compound & system & method & remark & result \\
\hline
fluorinated monoclinic HfO2(-111) surface (18.3 F/nm²) & Al atom (bonded to 2 C, and to F of the surface) of intact adsorbed AlEt3, coverage 0.76 per nm² & r2SCAN+rVV10 & the surface is metastable, as it has a lower form; partly dissociated, with a bond stretched by over 18%; a bond of the surface opens & shortest Al–C bond 1.94 angstrom; maximum Al–C bond length 1.95 angstrom; Al–F bond length to the surface 1.83 angstrom; vertical position with respect to the top non-H surface atom prior to adsorption 1.5 angstrom \\
O/TiN(111) (1 ML in bulk-continuation N sites, 1/3 of the O present as OH) & Al atom (in C2H6Al; bonded to 2 C, and to 2 O of the surface) of the adsorbed product of the step O-H* + AlMe3 → O-AlMe2* + CH4, coverage 1.08 per nm² & r2SCAN+rVV10 & an idealized termination; the product may have lower forms & shortest Al–C bond 1.95 angstrom; maximum Al–C bond length 1.99 angstrom; Al–O bond length to the surface 1.91 angstrom; vertical position with respect to the top non-H surface atom prior to adsorption 1.4 angstrom \\